formula & space group & functional & result \\
\hline
Bi$_{2}$La$_{6}$Sb$_{3}$Se & C2/m & r²SCAN+rVV10 & elastic constant (C44) 61.0 GPa; elastic constant (C55) 27.5 GPa; elastic constant (C66) 23.4 GPa; elastic constant (C15) 17.3 GPa; elastic constant (C25) -9.2 GPa; elastic constant (C35) -7.9 GPa \\
TaCoSr$_{4}$O$_{8}$ & Cmmm & r²SCAN+U & elastic constant (C44) 71.3 GPa; elastic constant (C55) 109 GPa; elastic constant (C66) 69.9 GPa \\